DFT results

Formula; Symmetry; System; Theory; Remark; Result
CH₂C(C)CH₂ + O → CH₂C(C)CH + OH reaction with all species adsorbed on Ru(0001); -; -; r2SCAN+rVV10//rev-vdW-DF2; not checked against measurements; reaction energy (each species adsorbed separately) 0.87 eV
bare GaN(10-10); -; "C atom (in C5H7O2; bonded to O and 2 C; one of 2 alike) of reacted acetylacetone (enol) (split into C5H7O2 (on Ga) and H (on N)), coverage 1.01 per nm²"; HSE06 ΔSCF on r2SCAN+rVV10 geometries; "not checked against measurements; other products may be lower; less sure, as electrons probably drifted into a level that the hole pulls down"; core-level C 1s binding-energy shift (relative to C bonded to O and 2 C in gaseous Hacac, 1.31, 1.38 and 1.49 Å from its heavy neighbours) -0.92 eV
a free-standing (-201) film of 2 cation layers cut from β (C2/m) Ga2O3; -; indexed on a 12.2 × 3.0 × 5.8 Å cell, bare; r2SCAN+rVV10; "not checked against measurements; the film left that phase as it relaxed, and what it became depends on the search"; "mean bond length of O bound to 2 cations (at the face with the higher vacuum level) 1.76 Å; mean Bader charge of O bound to 2 cations (at the face with the higher vacuum level) -1.23 e; mean bond length of O bound to 3 cations (at the face with the higher vacuum level) 1.88 Å; mean Bader charge of O bound to 3 cations (at the face with the higher vacuum level) -1.29 e; mean bond length of O bound to 4 cations (at the face with the higher vacuum level) 2.01 Å; mean Bader charge of O bound to 4 cations (at the face with the higher vacuum level) -1.32 e"
a-InGaZnO₄ at a low density of 5.24 g/cm³; -; "O atom (bonded to 2 In and 1 Ga; 3.06 Å from the defect) at interstitial H (charge +1; as a hydroxyl; nearest metals In at 2.6 Å, In at 2.6 Å, In at 2.9 Å, Ga at 3.1 Å and In at 3.1 Å)"; LAK on r2SCAN geometries; "such values missed their lab check; a learned potential made the glass"; quadrupole coupling C_Q of ¹⁷O 3.94 MHz
non-crystalline In–Ga–Zn oxide with [In]:[Ga]:[Zn] = 1:3:2; -; O atom (bonded to 3 Ga and 1 Zn at 1.88 to 2.18 Å), undefected host, quenched structure no. 7; LAK on r2SCAN geometries; "such values missed their lab check; a learned potential made the glass"; quadrupole coupling C_Q of ¹⁷O -1.78 MHz
α-cristobalite SiO₂(101) with 4.9 Q3 silanols per nm²; -; etch step (*O)3Si(OH) + H2O(g) → (*O)2Si(OH)2 + *OH (H2O breaking the Si-O back bond), cell area 1.63 nm²; ωB97M-V//r2SCAN+rVV10; r2SCAN+rVV10 missed its lab check on barriers; "activation barrier (from the adsorbed state) 1.75 eV; transition-state energy (relative to the separated reactants) 1.09 eV; reverse barrier 0.71 eV"
the reaction MoCl* → Mo* + Cl* on Mo(110) precovered with 23.2 B per nm²; -; 1.12 nm² cell; harmonic transition-state theory on optB88-vdW//rev-vdW-DF2; the same calculation in rev-vdW-DF2 missed its lab check on clean surfaces' barriers; "log10 of the forward rate constant in s⁻¹ (200 °C) -8.1; log10 of the forward rate constant in s⁻¹ (300 °C) -4.5; log10 of the forward rate constant in s⁻¹ (400 °C) -2.1; log10 of the backward rate constant in s⁻¹ (300 °C, per site at unit coverages) 8.7"
TiN(111), with a full layer of O in the places of the next N, and H on one O in three, carrying the product of Mo(CO)6 → Mo(CO)5* + CO; -; reaction Mo(CO)5* + H2 → MoH(CO)5* + H* (with that H on an atom that held the fragment), 0.93 nm² supercell, gas pressure 10 Pa; transition-state theory on r2SCAN+rVV10; "not checked against measurements; the precursor's own reaction is doubtful; the saddle may be that of another motion; with estimated vibrations"; "log10 of the prefactor of the reaction from the adsorbed state in s⁻¹ (250 °C) 14.2; log10 of the rate constant of the reaction from the adsorbed state in s⁻¹ (250 °C) 5.7"
otherwise H-covered Si(110); -; band of the Si-H stretch of SiH bonded to three Si (2 modes per cell) at the reacting site before the step SiH2Cl2(g) → SiHCl2* + H* (at two bonded surface atoms (bare Si and bare Si)), 1.3 nm² cell; r2SCAN+rVV10; -; "mean length of the stretching bonds 1.496 Å; Cartesian force constant between the bond's two atoms (along the bond) 15.7 eV/Å²"
Al₄Ca; #139; 0.2 at.% Al-rich; RPBE + transition-state theory with r2SCAN vibrations; "the same calculation in r2SCAN missed its lab check on diffusion in compounds; a lower path may exist"; "Arrhenius activation energy at 300 °C of the net-transport (not tracer) diffusivity of whole formula units (in the basal plane) 1.62 eV; log10 of the net-transport (not tracer) diffusivity of whole formula units in cm²/s at 100 °C (in the basal plane) -28.7; log10 of the net-transport (not tracer) diffusivity of whole formula units in cm²/s at 300 °C (in the basal plane) -21.1; log10 of the net-transport (not tracer) diffusivity of whole formula units in cm²/s at 400 °C (in the basal plane) -18.9"
amorphous In-Ga-Zn oxide (In:Ga:Zn = 2:2:1); -; "Ga atom (bonded to 4 O; 3.90 Å from the defect) at interstitial H (charge -1; as H on metal; nearest metals In at 1.8 Å, In at 1.9 Å, Ga at 2.7 Å, Ga at 3.2 Å and In at 3.4 Å)"; DFT (r2SCAN); "not checked against measurements; a learned potential made the glass; usually not the lowest form at this charge; without the cell's charged background, about 0.2 eV higher per unit of positive charge; with the core hole its sign may differ"; "initial-state Ga 1s binding-energy shift (relative to its element's mean in the defect-free film) -0.45 eV; initial-state Ga 1s binding-energy shift (relative to the same atom without the defect) -0.24 eV"
interstitial boron just below the aluminum-terminated (110) surface of Al₃Ta; -; 1.4 B atoms/nm², lowest-energy site within 2.15 Å below the surface; r2SCAN+rVV10 on rescaled rev-vdW-DF2 geometries; the same calculation in rev-vdW-DF2 missed its lab check on pure metals; "absorption energy (B taken from gaseous BH3 minus 3/2 H2, negative if exothermic) -0.07 eV; energy relative to B on the surface -0.79 eV"